RhSi (P21/c) by DFT (r2SCAN) => interband ε2 (0.5 eV) 0.82, interband ε2 (0.75 eV) 9.9, interband ε2 (1 eV) 20, interband ε2 (1.25 eV) 28, interband ε2 (1.5 eV) 24, interband ε2 (2 eV) 20
CoO6Pb2Te (R-3, rhombohedral) by r2SCAN+U => electrons per atom (filled shells, Te 5s) 0.7, band centre from the valence band top (filled shells, Te 5s) -9.91 eV, electrons per atom (filled shells, Te 5p) 1.2, band centre from the valence band top (filled shells, Te 5p) -5.94 eV, electrons per atom (filled shells, O 2p) 5.0, band centre from the valence band top (filled shells, O 2p) -2.74 eV